DFT results

At the PBEsol level, SnZrCl6 in R-3 shows a volume of 27.3 Å³ per atom. At the LDA level, PtNi5 in P-6m2 (-0.75% biaxial strain in the (0001) plane) shows a volume of 11.1 Å³ per atom.